Calculated properties

## CdAl8 (I4/mmm)
PET-MAD-S 1.6 (machine-learned potential) results
E_form: 0.1 eV per atom